Calculated properties

| compound | case | theory | remark | result |
|---|---|---|---|---|
| bare W(110) | reaction [C2H6N]* + HfCl4 → Cl* + [C2H6N]HfCl3 at a full inhibitor layer of bis(dimethylamino)dimethylsilane (bound by SiMe2(NMe2)2 → SiC4H12N* + C2H6N*; 1.3 per nm²), 1.48 nm² cell, gas at 10 Pa | transition-state theory on r²SCAN+rVV10 | not checked against measurements; with estimated vibrations | Arrhenius activation energy for reaction from the adsorbed state (250 °C) 0.57 eV; log10 of the pre-exponential factor for the reaction from the adsorbed state in s⁻¹ at 250 °C 11.8; log10(k/s⁻¹) from the adsorbed state at 250 °C 6.3; lg(k_rev/s⁻¹), T = 250 °C 6.9; log10 of the reactive uptake coefficient at 250 °C -7.1 |
| OH-terminated amorphous SiO2 (4.1 OH nm⁻²) | reaction O-H* + Ru(EtCp)2 → O-Ru(EtCp)* + EtCpH (Ru(EtCp)2 = bis(ethylcyclopentadienyl)ruthenium) at a full inhibitor layer of butyltrihydroxysilane (bound by Si(nBu)(OH)3 + H* → SiC4H11O2* + H2O; 2.8 per nm²), less one molecule per cell,, 1.45 nm² periodic slab, gas held at 10 Pa | transition-state theory on optB88-vdW//r²SCAN+rVV10 | not checked against measurements; an unconfirmed saddle; one patch of a glass that a learned potential made; the slab has a lower form; with estimated vibrations | Arrhenius activation energy for reaction from the adsorbed state (250 °C) 2.02 eV; log10(k/s⁻¹) from the adsorbed state at 250 °C -8.4; lg(k_rev/s⁻¹), T = 250 °C 4.8; log10 of the reactive uptake coefficient at 250 °C -14.4 |
| Ru(0001) (clean surface) | reaction C6H17N2Si* + H2O → SiMe2(NMe2)2 + OH* at a full inhibitor layer of bis(dimethylamino)dimethylsilane (bound by SiMe2(NMe2)2 → SiC6H17N2* + ½ H2; 1.9 per nm²), 1.57 nm² periodic slab, gas held at 10 Pa | transition-state theory on rev-vdW-DF2//r²SCAN+rVV10 | r2SCAN+rVV10 missed its lab check on layers' densities and losses; the reference surface relaxed to a lower form | Arrhenius activation energy for reaction from the adsorbed state (250 °C) 0.69 eV; log10(k/s⁻¹) from the adsorbed state at 250 °C 4.9; lg(k_rev/s⁻¹), T = 250 °C 6.8; log10 of the reactive uptake coefficient at 250 °C -7.7 |
| OH-terminated amorphous Al2O3 (7.2 OH nm⁻²) | reaction O-H* + MoO2Cl2 → O-MoO2Cl* + HCl at a full inhibitor layer of hexafluoroacetylacetone (enol) (bound by Hhfac + OH* → C5HO2F6* + H2O; 2.7 per nm²), less one molecule per cell,, 1.11 nm² periodic slab, gas held at 10 Pa | transition-state theory on ωB97M-V//r²SCAN+rVV10 | not checked against measurements; one patch of a glass that a learned potential made; the slab has a lower form; with estimated vibrations | Arrhenius activation energy for reaction from the adsorbed state (400 °C) 0.75 eV; log10(k/s⁻¹) from the adsorbed state at 400 °C 7.6; lg(k_rev/s⁻¹), T = 400 °C 10.6; log10 of the reactive uptake coefficient at 400 °C -6.6 |